Computed values

AgKF5, thin (100)-oriented layer, roughly 13 angstroms thick, using the ordered phase's crystallographic axes, outermost fluorine atoms replaced by bromine / HISS / theoretical band gap 0.00 eV
(11-20) hexagonal RhLaGe surface [P63/mmc], film thickness 4.2 Å / PBEsol / theoretical band gap 0.00 eV
Mg6RhAg2 [P-3m1], (10-10) surface, 8.0 Å film / HSE06 / theoretical band gap 0.00 eV
trigonal CuCo2La6Ba3 [P-31m] / r2SCAN / theoretical band gap 0.00 eV
(010) monoclinic ordered K0.5Na0.5TlO surface [Cm], film thickness 3.5 Å / HSE06 / theoretical band gap 2.51 eV
rhombohedral SnCu2Br6 [R-3], atomically thin sheet, number of layers: 4 / HISS / theoretical band gap 2.15 eV
(110) tetragonal SnV2 surface [I4/mmm], film thickness 11.4 Å / LDA / theoretical band gap 0.00 eV
In6Ir4Ba, thin (001)-oriented layer, roughly 10 angstroms thick, using the ordered phase's crystallographic axes, outermost indium atoms replaced by magnesium / optB88-vdW / theoretical band gap 0.00 eV
triclinic HgCu2SiS2Te2 [P1] / r2SCAN / theoretical band gap 0.38 eV
(11-20) rhombohedral LaSrAsS surface [R3m], film thickness 4.3 Å / N12-SX / theoretical band gap 2.24 eV
(010) monoclinic Al2GaPSb2 surface [Cm], film thickness 4.2 Å / HSEsol / theoretical band gap 2.19 eV
barium fluorotitanate, thin (11-20)-oriented layer, ≈7-Å-thick layer / N12-SX / theoretical band gap 6.90 eV
tetragonal VNbY2O8 [I-4m2] / r2SCAN / theoretical band gap 3.75 eV
Ni3P, (001) film, about 10 Å thick, with Pt for the outermost Ni / HISS / theoretical band gap 0.00 eV
(100) tetragonal SnZr2Mg surface [I4/mmm], film thickness 6.5 Å / HSE06 / theoretical band gap 0.00 eV
BaYPt2 [P4/mmm] / HSE06 / theoretical band gap 0.00 eV